LAK on r²SCAN geometries predicts that an O atom (bonded to 2 In and 2 Zn; to 2 In and 1 Zn without the defect; 2.73 Å from the defect) at an O vacancy holding one H (charge -1; as H on metal; the missing O was bonded to 1 In, 1 Ga and 1 Zn; nearest metals Zn at 1.6 Å, In at 2.0 Å, Ga at 2.5 Å, Zn at 3.1 Å and Zn at 3.5 Å) in melt-quenched amorphous InGaZnO4 (quench rate 270 K/ps) (remark: such values missed their lab check; a learned potential made the glass; it may ionize in a larger cell; metals trap two of the electrons, and in HSE06 such forms are almost never as stable as charge +1; includes a lasting rearrangement of the glass) has a ¹⁷O quadrupolar coupling constant C_Q of 1.09 MHz.
r²SCAN+rVV10 gives the reaction O-H* + SiMe3Cl → O-SiMe3* + HCl (first ligand exchange) on low-cristobalite SiO2(101) with 4.9 single silanol groups per square nanometre (slab model with a 1.63 nm² lateral cell) a r(Si-O), bond formed, in the product geometry of 1.67 Å.
r²SCAN+rVV10 predicts that a Si atom (bonded to C and 3 Cl) of intact adsorbed Si(nPr)Cl3 on Ru(0001), with a quarter layer of O in hcp hollows (2×2) (coverage 0.99 per nm²) (remark: at best metastable, as a reacted form is lower) has a d(Si–C) of 1.85 Å, a min. Si-Cl bond distance of 2.03 Å, a distance from Si to its farthest bonded Cl neighbor of 2.11 Å and a vertical offset Δz from the highest non-H atom of the pre-adsorption surface of 2.7 Å.